{"compound": "tetragonal AlScCu2Se4", "space_group": "I-42m, tetragonal", "system": "+0.5% biaxial strain in the (001) plane", "method": "r2SCAN+D3(BJ)+SOC", "volume [Å³ per atom]": 22.5}